DFT results

Within r²SCAN, the N-N pair (N(Se)–N(Se)) in 2H-WSe₂ (2H polytype, at the measured lattice, charge 0, Cs symmetry, local vibrational mode: the 5th highest of 8) is found to have a fractional contribution of one of the defect's two nitrogen atoms to the kinetic energy of the mode of 0.87, a fraction of the mode's kinetic energy on the other of the two defect N atoms of 0.09 and a polar angle θ of the displacement relative to c (one N of the two in the defect) of 79 deg.
The Y-P pair (Y(Ge)–P(Ge)) in alpha-quartz GeO₂ (charge 0, C1 symmetry, local vibrational mode: the 9th highest of 9, in a phonon gap) was studied in r²SCAN, where its mode kinetic energy fraction on the smaller contributor of 2 nearby Ge atoms equals 0.07.
The O-B pair (Oᵢ–B(Ge)) in zinc-blende SiGe (an ordered alloy, charge -1, Cs symmetry, local vibrational mode: the 9th highest of 11, in a phonon gap) was studied in r²SCAN, where its higher of the kinetic energy distribution (KED) fractions for the 2 silicon atoms 2.10 Å from the defect's boron equals 0.24, its fraction of the mode's kinetic energy on a Si atom 2.10 Å from the defect's B atom (smaller fraction of 2 such atoms) equals 0.24, its fractional contribution of the defect's boron atom to the kinetic energy of the mode equals 0.12, its modal KE fraction (nearby Ge, higher value of 2) equals 0.08, its mode kinetic energy fraction on the smaller contributor of 2 nearby Ge atoms equals 0.08 and its fractional contribution to the mode kinetic energy from a Si neighbour 2.11 Å away from the B of the defect equals 0.04.
Within r²SCAN, the Si-Be pair (Si(Ga)–Be(Ga)) in wurtzite GaN (charge 0, Cs symmetry, local vibrational mode: the 5th highest of 9, in a phonon gap) is found to have a fractional contribution to the kinetic energy of the mode from one nitrogen atom located 1.77 Å from the defect beryllium of 0.26, a fractional contribution of the defect's beryllium atom to the kinetic energy of the mode of 0.25, a fractional contribution to the kinetic energy of the mode from one nitrogen atom located 1.76 Å from the defect silicon of 0.17, a mode kinetic energy fraction on N at 1.80 Å from the defect Be atom (higher value of 2 such neighbors) of 0.06, a mode kinetic energy fraction on N at 1.80 Å from the defect Be atom (lower value of 2 such neighbors) of 0.03 and a vibration angle of the defect's Be atom with respect to the c-axis of 53 deg.
The P-La pair (P(Si)–La(Zr)) in zircon-type ZrSiO₄ (charge 0, C2v symmetry, local vibrational mode: the only one) was studied in r²SCAN (remark: may lie within the host's longitudinal optical band), where its fractional contribution of the defect's phosphorus atom to the kinetic energy of the mode equals 0.26, its mode kinetic energy fraction on O at 1.52 Å from the defect P atom (higher value of 2 such neighbors) equals 0.10, its mode kinetic energy fraction on O at 1.52 Å from the defect P atom (lower value of 2 such neighbors) equals 0.10, its mode kinetic energy fraction on O at 1.54 Å from the defect P atom (higher value of 2 such neighbors) equals 0.08, its mode kinetic energy fraction on O at 1.54 Å from the defect P atom (lower value of 2 such neighbors) equals 0.08 and its vibration angle of the defect's P atom with respect to the c-axis equals 0 deg.
Within r²SCAN, the Ti-P pair (Ti(Si)–P(Si)) in beta-Si₃N₄ [P6₃/m] (charge -2, C1 symmetry, local vibrational mode: the only one found about its light atoms, mostly of atoms other than the defect's P, in a phonon gap) is found to have a fractional contribution to the kinetic energy of the mode from one nitrogen atom located 1.74 Å from the defect phosphorus of 0.49, a fraction of the mode's kinetic energy on a nearby Si atom of 0.09, a fractional contribution to the kinetic energy of the mode from one nitrogen atom located 1.66 Å from the defect phosphorus of 0.06 and a fractional contribution of the defect's phosphorus atom to the kinetic energy of the mode of 0.05.
Within r²SCAN, the O-Mg pair (O(As)–Mg(Ga)) in zinc-blende GaAs [F4̄3m] (charge 0, Cs symmetry, local vibrational mode: the 4th highest of 4) (remark: may lie within the host's longitudinal optical band) is found to have a fraction of the mode's kinetic energy on a Ga atom 1.97 Å from the defect's O atom (smaller fraction of 2 such atoms) of 0.03 and an angular deviation from ⟨111⟩ of the motion of the magnesium atom in the defect of 26 deg.
Within r²SCAN, P on In's site next to P on In's site in zinc-blende InP [F-43m] (charge 0, C1 symmetry, local vibrational mode: the 5th highest of 15 found about its light atoms) (remark: further local modes may be missing; may lie within the host's longitudinal optical band) is found to have a share of the mode's kinetic energy on the defect's P with the longer distance to its nearest P of 0.23, a squared amplitude of the mode's normalized mass-weighted eigenvector on one P atom 2.29 Å from the defect's P of 0.22, a squared amplitude of the mode's normalized mass-weighted eigenvector on one P atom 2.28 Å from the defect's P of 0.18, a squared amplitude of the mode's normalized mass-weighted eigenvector on one P atom 2.27 Å from the defect's P of 0.18 and a tilt of the atomic motion from a ⟨111⟩ direction for the defect's P with the larger nearest-P distance of 17 deg.
Within r²SCAN, W on Hf's site next to interstitial H in HfZrO4 [Pc] (polar orthorhombic phase, Hf and Zr in alternate (001) planes, charge -1, C1 symmetry, local vibrational mode: the 2nd highest of 3) is found to have a fractional contribution of the defect's hydrogen atom to the kinetic energy of the mode of 0.98.
The H-N pair (Hᵢ–N(P)) in zinc-blende GaP [F4̄3m] (charge -1, C2v symmetry, local vibrational mode: the 6th highest of 6) was studied in r²SCAN (remark: the cell may be too small), where its fractional contribution of the defect's nitrogen atom to the kinetic energy of the mode equals 0.74 and its angular deviation from ⟨110⟩ of the motion of the nitrogen atom in the defect equals 0 deg.
The C-C pair (C(S)–C(S)) in 2H-MoS₂ [P6₃/mmc] (2H polytype, at the measured lattice, charge 0, D3h symmetry, local vibrational mode: the 5th highest of 5, mostly of atoms other than the defect's C and C, in a phonon gap) was studied in r²SCAN, where its squared amplitude of the normalized mass-weighted eigenvector on a Mo atom 2.02 Å from the defect C, largest of 3 such values equals 0.23, its 2nd largest fractional contribution to the mode kinetic energy among the 3 Mo neighbours 2.02 Å away from the C of the defect equals 0.22, its 3rd highest kinetic energy distribution (KED) fraction among the 3 molybdenum atoms 2.02 Å from the defect's carbon equals 0.22, its fractional contribution of one of the defect's two carbon atoms to the kinetic energy of the mode equals 0.02 and its fraction of the mode's kinetic energy on the other of the two defect C atoms equals 0.02.
A vanadium substitutional on Si neighboring a C-on-Si antisite in 4H-SiC [P6₃mc] (4H polytype, charge 0, C1 symmetry, local vibrational mode: the 3rd highest of 6, mostly of atoms other than the defect's C, in a phonon gap) was studied in r²SCAN, where its fraction of the mode's kinetic energy on a nearby V atom equals 0.02.
C on O's site next to La on Zr's site in monoclinic ZrO2 [P21/c] (charge +3, at a 3-fold site of O, C1 symmetry, local vibrational mode: the 2nd highest of 3, an asymmetric O-C-O stretch) was studied in r²SCAN (remark: the structure may be metastable in r2SCAN), where its fractional contribution of the defect's carbon atom to the kinetic energy of the mode equals 0.65, its mode kinetic energy fraction on O at 1.31 Å from the defect C atom (higher value of 2 such neighbors) equals 0.18 and its mode kinetic energy fraction on O at 1.31 Å from the defect C atom (lower value of 2 such neighbors) equals 0.16.
The Li-Si pair (Liᵢ–Si(Ge)) in diamond-cubic Ge [Fd3̄m] (at the measured lattice, charge +1, C2v symmetry, local vibrational mode: the 5th highest of 6, shared by the defect's Si and Li) was studied in r²SCAN, where its fractional contribution of the defect's lithium atom to the kinetic energy of the mode equals 0.41, its fractional contribution of the defect's silicon atom to the kinetic energy of the mode equals 0.34, its higher of the kinetic energy distribution (KED) fractions for the 2 germanium atoms 2.45 Å from the defect's silicon equals 0.04, its fraction of the mode's kinetic energy on a Ge atom 2.45 Å from the defect's Si atom (smaller fraction of 2 such atoms) equals 0.04, its higher of the kinetic energy distribution (KED) fractions for the 2 germanium atoms 2.41 Å from the defect's silicon equals 0.03 and its fraction of the mode's kinetic energy on a Ge atom 2.41 Å from the defect's Si atom (smaller fraction of 2 such atoms) equals 0.03.
The O-Mo pair (Oᵢ–Mo(In)) in bixbyite In₂O₃ (charge +1, C1 symmetry, local vibrational mode: the 3rd highest of 6, mostly of atoms other than the defect's O) was studied in r²SCAN, where its fractional contribution to the kinetic energy of the mode from one oxygen atom located 2.58 Å from the defect oxygen equals 0.26, its fractional contribution to the kinetic energy of the mode from one oxygen atom located 2.31 Å from the defect oxygen equals 0.23, its fractional contribution to the kinetic energy of the mode from one oxygen atom located 2.50 Å from the defect oxygen equals 0.16, its fractional contribution of the defect's oxygen atom to the kinetic energy of the mode equals 0.05, its fractional contribution to the mode kinetic energy from a Mo neighbour 1.79 Å away from the O of the defect equals 0.03 and its fractional contribution to the kinetic energy of the mode from one oxygen atom located 2.40 Å from the defect oxygen equals 0.02.
Si on Hf's site next to W on Hf's site in monoclinic HfO2 [P21/c] (charge +1, C1 symmetry, local vibrational mode: the highest of 2, mainly a stretch of O-Si) was studied in r²SCAN, where its fractional contribution to the kinetic energy of the mode from one oxygen atom located 1.64 Å from the defect silicon equals 0.73, its fractional contribution of the defect's silicon atom to the kinetic energy of the mode equals 0.19 and its fractional contribution to the kinetic energy of the mode from one oxygen atom located 1.71 Å from the defect silicon equals 0.04.
Within r²SCAN, interstitial C next to interstitial H in C [Fd-3m] (charge 0, Cs symmetry, local vibrational mode: the 3rd highest of 7, a bend or wag of H across its bond to C) is found to have a fractional contribution of the defect's hydrogen atom to the kinetic energy of the mode of 0.67, a fractional contribution of the defect's carbon atom to the kinetic energy of the mode of 0.15, a squared amplitude of the mode's normalized mass-weighted eigenvector on one C atom 1.31 Å from the defect's C of 0.13, a fraction of the mode's kinetic energy on a nearby C atom of 0.02 and an angular deviation from ⟨100⟩ of the motion of the hydrogen atom in the defect of 7 deg.
Within r²SCAN, the Si-Li pair (Si(Zn)–Li(Zn)) in zincite (ZnO) (charge +1, Cs symmetry, local vibrational mode: the 3rd highest of 8 found about its light atoms) (remark: further local modes may be missing) is found to have a fractional contribution of the defect's silicon atom to the kinetic energy of the mode of 0.45, a mode kinetic energy fraction on O at 1.67 Å from the defect Si atom (higher value of 2 such neighbors) of 0.29, a mode kinetic energy fraction on O at 1.67 Å from the defect Si atom (lower value of 2 such neighbors) of 0.23 and a vibration angle of the defect's Si atom with respect to the c-axis of 89 deg.
The O-Hf pair (Oᵢ–Hf(Al)) in sapphire (Al₂O₃) (charge -1, C1 symmetry, local vibrational mode: the 3rd highest of 3) was studied in r²SCAN (remark: less sure, as it changed much in a smaller cell; may lie within the host's longitudinal optical band), where its fractional contribution of the defect's oxygen atom to the kinetic energy of the mode equals 0.19, its fraction of the mode's kinetic energy on a nearby O atom equals 0.11, its fractional contribution to the kinetic energy of the mode from one oxygen atom located 2.14 Å from the defect oxygen equals 0.09 and its fractional contribution to the kinetic energy of the mode from one oxygen atom located 2.20 Å from the defect oxygen equals 0.04.
Within r²SCAN, the Si-Si pair (Si(Hf)–Si(Hf)) in zircon-type HfSiO₄ (charge +2, C1 symmetry, local vibrational mode: the 3rd highest of 4 found about its light atoms, in a phonon gap) (remark: further local modes may be missing) is found to have a fraction of the mode's kinetic energy on the other of the two defect Si atoms of 0.16, a mode kinetic energy fraction on O at 1.68 Å from the defect Si atom (higher value of 2 such neighbors) of 0.12, a fractional contribution to the kinetic energy of the mode from one oxygen atom located 1.60 Å from the defect silicon of 0.09, a modal KE fraction (nearby Si, higher value of 2) of 0.08, a fractional contribution of one of the defect's two silicon atoms to the kinetic energy of the mode of 0.06 and a mode kinetic energy fraction on O at 1.68 Å from the defect Si atom (lower value of 2 such neighbors) of 0.05.
The O-H pair (Oᵢ–Hᵢ) in A-La₂O₃ (charge +1, at a 6-fold site of O, C1 symmetry, local vibrational mode: the 4th highest of 4, a bend or wag of H across its bond to O) was studied in r²SCAN (remark: may lie within the host's longitudinal optical band), where its fractional contribution of the defect's hydrogen atom to the kinetic energy of the mode equals 0.55, its fraction of the mode's kinetic energy on a nearby O atom equals 0.06, its fractional contribution to the kinetic energy of the mode from one oxygen atom located 0.97 Å from the defect hydrogen equals 0.05 and its vibration angle of the defect's H atom with respect to the c-axis equals 49 deg.
Within r²SCAN, the N-C pair (N(S)–C(S)) in 2H-WS₂ [P6₃/mmc] (2H polytype, at the measured lattice, charge -1, C3v symmetry, local vibrational mode: the 4th highest of 4, shared by the defect's C and N) (remark: may lie within the host's longitudinal optical band) is found to have a fractional contribution of the defect's nitrogen atom to the kinetic energy of the mode of 0.36, a fractional contribution of the defect's carbon atom to the kinetic energy of the mode of 0.21, a squared amplitude of the normalized mass-weighted eigenvector on a W atom 2.03 Å from the defect C, largest of 3 such values of 0.04, a 2nd largest fractional contribution to the mode kinetic energy among the 3 W neighbours 2.03 Å away from the C of the defect of 0.04, a 3rd highest kinetic energy distribution (KED) fraction among the 3 tungsten atoms 2.03 Å from the defect's carbon of 0.04 and a vibration angle of the defect's N atom with respect to the c-axis of 0 deg.
The H-Si pair (Hᵢ–Si(In)) in CuAu-I ordered InGaAs₂ [P4̄m2] (In and Ga in alternate (001) planes (the real alloy is mostly random), charge 0, Cs symmetry, local vibrational mode: the 5th highest of 5) was studied in r²SCAN, where its fractional contribution of the defect's silicon atom to the kinetic energy of the mode equals 0.82, its fractional contribution to the kinetic energy of the mode from one arsenic atom located 2.43 Å from the defect silicon equals 0.09, its mode kinetic energy fraction on As at 2.40 Å from the defect Si atom (higher value of 2 such neighbors) equals 0.04, its mode kinetic energy fraction on As at 2.40 Å from the defect Si atom (lower value of 2 such neighbors) equals 0.04 and its vibration angle of the defect's Si atom with respect to the c-axis equals 34 deg.
Al on Zn's site next to Li on Zn's site in zinc-blende ZnSe [F-43m] (charge 0, Cs symmetry, local vibrational mode: the 3rd highest of 6, shared by the defect's Al and Li) was studied in r²SCAN, where its fractional contribution of the defect's aluminum atom to the kinetic energy of the mode equals 0.64, its fractional contribution of the defect's lithium atom to the kinetic energy of the mode equals 0.23, its fractional contribution to the mode kinetic energy from a Se neighbour 2.37 Å away from the Al of the defect equals 0.08 and its angular deviation from ⟨111⟩ of the motion of the aluminum atom in the defect equals 1 deg.